Simulation summary

crystal; measured; theory; remark; result
Pt on AlN(0001); Pt on AlN: Schottky barrier for electrons 0.9 eV (film, 293 K, apparent barrier, ideality factor 5.5, Si-doped n-type, 2 nm GaN cap, forward I-V); r2SCAN with HSE06 band edges; this method failed its lab check; "n-type barrier height 3.48 eV; p-type barrier height 2.13 eV"
monolayer ZrNCl on Tl(0001); -; r2SCAN+rVV10 with HSE06 band edges; this method failed a lab check: a barrier's change between two contacts, against spectra; "n-type barrier height 0.118 eV; p-type barrier height 2.763 eV"
amorphous SiO2/largely crystalline HfO2 stack with an Sr–Nd oxide layer, 75% Sr and 25% Nd; -; r²SCAN; a learned potential made the glass; "threshold-voltage change (ΔV_TH) -0.955 V; added thickness 2.565 Å; excess energy per cation over the crystalline oxide -0.937 eV"
FeAl3Si2(001) (Pbcn) on top of SrCuAs(10-10) (P63/mmc); -; r2SCAN+rVV10; -; "d_min (film–substrate) 2.29 Å; interface dipole potential 1.14 eV"
Au(100) (Fm-3m) on top of NdSF(001) (P4/nmm); -; r2SCAN+rVV10; -; "d_min (film–substrate) 2.50 Å; interface dipole potential 0.16 eV"
interface between crystalline Pt3Nb and Al2O3, with 2 O/nm² at the interface; -; r²SCAN; "a learned potential made the glass; this method failed its lab check"; effective gate work function φ_m,eff 5.451 eV
YB6(110) (Pm-3m) on top of CaO2(001) (I4/mmm); -; r2SCAN+rVV10; this method failed a lab check: work of separation; ideal work of separation 4.78 J/m^2
P2/c InTaO4(110) on Pnma GdAlO3(100); -; r2SCAN+rVV10; -; "ideal work of separation 1.71 J/m^2; d_min (film–substrate) 2.14 Å; interface dipole potential 0.95 eV"
PtSn(10-10) (P63/mmc) on a BaTiO3(010) (Amm2) substrate; -; r2SCAN+rVV10 with HSE06 band edges; this method failed a lab check: a barrier's change between two metals on one substrate; "n-type barrier height 0.14 eV; p-type barrier height 3.37 eV"
1L-h-BN supported on VN(100); -; r2SCAN+rVV10; -; "unrelaxed separation energy per unit area 0.400 J/m^2; equilibrium interlayer distance d_eq 3.294 Å; contact work function 3.798 eV; E_vac(with sheet) − E_vac(without sheet) -0.329 eV"
interface between crystalline Mo3AlC4 and HfO2, with 4.5 O/nm² at the interface; -; r2SCAN with HSE06 band edges; "a learned potential made the glass; doubtful"; p-type barrier height 3.878 eV
monolayer GaSe stacked on monolayer GaGeTe; -; r2SCAN+rVV10 with HSE06 band edges; -; electron barrier from the bottom layer into the top layer 0.348 eV
ZnGa2O4(111) (Fd-3m)/InF3(01-12) (R-3c) junction; -; r2SCAN+rVV10 with HSE06 band edges; -; "hole barrier from the film into the substrate 4.01 eV; electron barrier from the substrate into the film 1.99 eV"
SiO2(001) (P41212) on top of TaN(100) (Fm-3m); -; r2SCAN+rVV10; "an idealized interface; this method failed its lab check"; "static (relaxed-ion) inverse interfacial capacitance -1.0 m²/F; interface contribution to EOT (relaxed ions) -0.3 Å"
I4/mmm VNi3(001) on F-43m CdS(110); -; r2SCAN+rVV10 with HSE06 band edges; this method failed a lab check: a barrier's change between two metals on one substrate; "n-type barrier height -0.09 eV; p-type barrier height 2.20 eV"
La0.5Bi0.5ScO3/BaTiO3 on Ca0.5Pb0.5Zr0.75Ti0.25O3(001); -; a dielectric-dependent hybrid + spin-orbit coupling; this method failed a lab check: barrier for electrons; electron barrier from the first layer into the second layer -1.324 eV
TiAl(101) (P4/mmm) on a MoS2(0001) (R3m) substrate; -; r2SCAN+rVV10 with HSE06 band edges; this method failed a lab check: a barrier's change between two metals on one substrate; "n-type barrier height 0.57 eV; p-type barrier height 0.84 eV"
CdS0.1875Se0.8125–InP0.875Sb0.125 heterointerface on a (110) InP0.875Sb0.125 substrate; -; HSE06 + spin-orbit coupling; this method failed a lab check: barrier for electrons; electron barrier from the first layer into the second layer 0.121 eV
TmIn3(100) (Pm-3m) on top of AlInAs2(100) (P-4m2) [zincblende (110)]; -; r2SCAN+rVV10; -; "d_min (film–substrate) 2.71 Å; interface dipole potential -0.84 eV"
In0.8125Ga0.1875As0.9375Sb0.0625–In0.3125Al0.6875As0.75Sb0.25 heterointerface on a (001) InAs substrate; -; HSE06 + spin-orbit coupling; -; "electron barrier from the first layer into the second layer 0.892 eV; hole barrier from the first layer into the second layer 0.042 eV; theoretical band gap of the first layer 0.217 eV; theoretical band gap of the second layer 1.152 eV"
Si3Ge(112) (P-4m2) [diamond structure (110)] on top of MgGeP2(110) (I-42d); -; r2SCAN+rVV10; -; "work of separation W_sep 2.44 J/m^2; closest approach of atoms across the junction 2.24 Å; interface dipole energy 0.50 eV"
monolayer Mo0.75W0.25Se2 stacked on monolayer WSTe; -; r2SCAN+rVV10 with HSE06 band edges; -; electron barrier from the bottom layer into the top layer -0.697 eV
Au(001)/Sr-ended SrSnO3(010) interface; -; r2SCAN+rVV10; -; interlayer distance at the interface 2.68 Å
Ni(110) (Fm-3m) on top of LaYO3(100) (Pnma); -; r2SCAN+rVV10; this method failed a lab check: work of separation; ideal work of separation 2.16 J/m^2
Ba0.8Nb0.2O1.11N0.12/4H-SiC insulator-semiconductor interface; -; r2SCAN with hybrid band edges; a learned potential made the glass; hole barrier from the semiconductor into the insulator 1.475 eV
Zr3Au on top of 6H-SiC(000-1); -; r²SCAN; -; energy per unit interface area 0.89 J/m^2
Rh(111)/LiF(110) interface; -; r2SCAN+rVV10; this method failed a lab check: a work of adhesion's change between two substrates; "ideal work of separation 0.71 J/m^2; work of adhesion (capped at twice the metal surface energy) 0.71 J/m^2; wetting angle 137 degrees"
interface between crystalline HfTi and Al2O3, with 4.5 O/nm² at the interface; -; r2SCAN with HSE06 band edges; "a learned potential made the glass; doubtful"; p-type barrier height 4.743 eV
Ir(111)/InTaO4(010) interface; -; r2SCAN+rVV10; this method failed a lab check: a work of adhesion's change between two substrates; "ideal work of separation 1.50 J/m^2; work of adhesion (capped at twice the metal surface energy) 1.50 J/m^2; wetting angle 119 degrees"
Pd(001)/Ca-ended CaSnO3(010) interface; -; r2SCAN+rVV10 with HSE06 band edges; -; n-type barrier height 1.18 eV
CdAs2(110) (I4122) on top of SrAl4O7(100) (C2/c); -; r2SCAN+rVV10; -; "ideal work of separation 0.69 J/m^2; d_min (film–substrate) 2.23 Å; interface dipole potential 2.19 eV"
TiAl(001) (P4/mmm) on top of HfSiO4(100) (I41/amd); -; r2SCAN+rVV10; -; "d_min (film–substrate) 1.93 Å; interface dipole potential 0.51 eV"